Formula  Symmetry  System  Functional  Remark  Result
LaNi9Si4  I4/mcm  -  r2SCAN  -  hyperbolic bandwidth 0.00 eV; interband ε2 averaged over 800–2500 nm 45
Ag2Au4Ca3  C2/m  -  r2SCAN  -  atomic volume 23 Å³ per atom
AuSiY  P6_3/mmc  -  r2SCAN  -  density of states at the Fermi level 0.44 per eV per atom
AlMn2Pd3  P2/m  -  r2SCAN  -  Fermi-level DOS projected onto Mn 3d orbitals (per eV per Mn atom) 0.19; Fermi-level DOS projected onto Pd 4d orbitals (per eV per Pd atom) 0.19; Fermi-level DOS projected onto Al 3p orbitals (per eV per Al atom) 0.49
BeOsSi  I4mm  -  r2SCAN  -  energy separation between the two highest valence bands 2.02 eV
Cs3CaHg2F9  P-3m1  -  r2SCAN  -  mh (∥ ab) 2.8 mₑ; hole effective mass along c 3.5 mₑ
YPdCu4  P-6m2  -  r2SCAN  -  atomic volume 15 Å³ per atom
CeScSe4Tl2  P2/m  -  r2SCAN+rVV10  -  conduction-band effective mass along a 0.80 mₑ; electron m* (∥ b) 0.93 mₑ; effective electron mass along c* 25 mₑ
Fe2MgO6Sn  R3  -  r2SCAN+U  -  electron effective mass 6.50 mₑ
AuPd4W  Pmmm  -  r2SCAN  metallic, and in good metals electrons carry most of the heat  B/G ratio 2.71; longitudinal wave speed cL 4.60 km/s; transverse sound velocity 2.29 km/s; average sound velocity 2.57 km/s; θD 308 K; κph,min 0.83 W m⁻¹ K⁻¹
RhZnZr4  I422  -  r2SCAN  -  density of states at the Fermi level 0.91 per eV per atom
S2Se4Ta3  P3m1  -  r2SCAN+rVV10  -  magnitude of the Ta spin magnetic moment with spin-orbit coupling 0.34 μ_B; total spin magnetization with SOC 2.12 μB per formula unit
As6Hf2ScSr3  C2/m  -  r2SCAN+rVV10  -  formation energy per atom -1.4 eV/atom
Cl2FGd  C2/c  -  r2SCAN  -  average spin moment per Gd atom including induced moments 7 μ_B
GaHfIr  P-62m  -  r2SCAN  -  shear modulus μ 81.9 GPa; modulus of elasticity in tension 215 GPa; lateral contraction ratio ν 0.31; calculated density 14.6 g cm⁻³; modulus of hydrostatic compression 181 GPa; elastic anisotropy (universal index) 0.56
Cs2F5Pt  P4/mmm  -  HSE06  -  highest Pt on-site moment magnitude within atom-centered spheres 0.46 μ_B
CsRbRu2O8  C2/m  -  r2SCAN  -  nearest-neighbour Ru–O distance 1.72 Å; nearest-neighbour Rb–O distance 2.83 Å; nearest-neighbour Cs–O distance 3.37 Å
SrNiCuSi  R3m  -  r2SCAN  -  compression modulus 79 GPa
In2LaSr  Pmmm  -  r2SCAN  -  Drude plasma energy ħΩ_p 3.57 eV; root-mean-square Fermi velocity 5.90 ×10⁵ m/s; ρλ 24.7 ×10⁻¹⁶ Ω m²; min. plasma freq. 2.79 eV; maximum plasma energy ħω_p 4.51 eV; product of resistivity and electron mean free path along the most favourable axis 15.8 ×10⁻¹⁶ Ω m²
GaIr2Mn  P4/mmm  -  r2SCAN  -  zz component of the Mn electric-field-gradient tensor in its principal axis system -1.59 ×10²¹ V/m²; (Vxx − Vyy)/Vzz at the Mn site 0.92; absolute value of the nuclear quadrupole coupling constant of manganese 12.7 MHz; highest nuclear quadrupole resonance frequency of manganese 3.39 MHz; zz component of the Ga electric-field-gradient tensor in its principal axis system 2.24 ×10²¹ V/m²; (Vxx − Vyy)/Vzz at the Ga site 0.61
Mn3SbTe3  P6_3/m  -  r2SCAN+rVV10  -  Drude plasma energy ħΩ_p 1.34 eV; root-mean-square Fermi velocity 2.22 ×10⁵ m/s; ρλ 70.6 ×10⁻¹⁶ Ω m²; min. plasma freq. 0.92 eV; maximum plasma energy ħω_p 1.93 eV; product of resistivity and electron mean free path along the most favourable axis 38.4 ×10⁻¹⁶ Ω m²
LaCm3(PO4)4  Cm  -  r2SCAN  -  nearest-neighbour P–O distance 1.54 Å; shortest Cm–O bond length 2.39 Å; nearest-neighbour La–O distance 2.43 Å
RhTiZr  Imma  -  r2SCAN  -  average atomic basin volume of zirconium from Bader analysis 16.0 Å^3; average atomic basin volume of titanium from Bader analysis 12.9 Å^3; average atomic basin volume of rhodium from Bader analysis 23.5 Å^3
Hf2Ir3Mg2  R-3m  193Ir Mössbauer parameters  r2SCAN  -  average Mössbauer isomer shift (IS) referenced to iridium metal 1.14 mm/s
CuLiNp2O2Se2  P-4m2  -  r2SCAN shifted to the HSE06 gap  -  long-wavelength index of refraction 2.60; optical dielectric constant 6.79; refractive index at 589 nm 2.87; birefringence Δn at long wavelengths 0.154; birefringence value (Δn) at λ = 589 nm 0.259; photon energy hν at the 1 per micron onset of direct absorption 2.42 eV
TiFe4Pd  F-43m  -  r2SCAN  -  magnetization M 1.5 μB per atom
Cu3FeNa4O8  R-3m  -  r2SCAN+U  -  average spin moment per Cu atom including induced moments 2 μ_B; average spin moment per Fe atom including induced moments 5 μ_B
GaIr4La  P6/mmm  -  r2SCAN  -  nearest-neighbour Ir–Ga distance 2.56 Å; distance between nearest iridium atoms 2.61 Å; nearest-neighbour La–Ga distance 3.16 Å; nearest-neighbour La–Ir distance 3.16 Å
FeMn3O14Sr6  Amm2  -  r2SCAN+U  -  average atomic basin volume of strontium from Bader analysis 15.5 Å^3; average atomic basin volume of manganese from Bader analysis 6.6 Å^3; average atomic basin volume of iron from Bader analysis 6.6 Å^3; average atomic basin volume of oxygen from Bader analysis 12.4 Å^3
Ca3Pd  Pnma  -  r2SCAN  -  average atomic basin volume of calcium from Bader analysis 21.9 Å^3; average atomic basin volume of palladium from Bader analysis 60.2 Å^3
NSnU  P4/nmm  -  r2SCAN  -  density of states at the Fermi level 0.54 per eV per atom
Ca2CoSi2  C2/m  -  r2SCAN  -  nearest-neighbour Co–Si distance 2.27 Å; nearest-neighbour Ca–Si distance 2.90 Å